Calculated properties

| Crystal | Symmetry | Theory | Result | measured |
|---|---|---|---|---|
| SrYb2P2O8 | R-3m, No. 166 | HSE | calculated lowest direct bandgap 3.44 eV | - |
| BeBa2O3 | Cmc2_1, No. 36 | HSE | calculated lowest direct bandgap 3.62 eV | - |
| SnZn2Se4 | I-4, No. 82 | HSE | calculated lowest direct bandgap 1.79 eV; density ρ 5.16 g/cc; energy above the convex hull of competing phases 18 meV per atom | - |
| Cs4SrS3 | Cmc21 | HSE | calculated lowest direct bandgap 3.21 eV | - |
| Pd2KS3 | R-3m, No. 166 | HSE | calculated lowest direct bandgap 1.87 eV; density ρ 4.17 g/cc | - |
| Ag2ZnGeTe4 | I-42m | HSE | calculated lowest direct bandgap 0.34 eV | - |
| Li3CuF6 | P21/c | r²SCAN | calculated lowest direct bandgap 2.47 eV | - |
| goethite (FeO(OH)) | Pnma | GGA-PBE | calculated lowest direct bandgap 0.48 eV | - |
| PtO2 | Pa-3 | HSE06+D3 | calculated lowest direct bandgap 1.75 eV; density ρ 13.16 g/cc; energy above the convex hull of competing phases 37 meV per atom | PtO2 (phase not stated): density 10200 kg/m³ (298 K) |
| CrO3 | R3 | HSE | calculated lowest direct bandgap 2.17 eV | CrO3 (Ama2): optical gap 2.0 eV |
| LiTaSiO5 | C2/c | HSE | calculated lowest direct bandgap 5.45 eV | - |
| BPO4 | Cc, No. 9 | HSE | calculated lowest direct bandgap 9.16 eV; density ρ 2.68 g/cc; energy above the convex hull of competing phases 8 meV per atom | BPO4 (tetragonal, I-4): density 2.807 g/cm³ (X-ray density, hydrothermally grown) |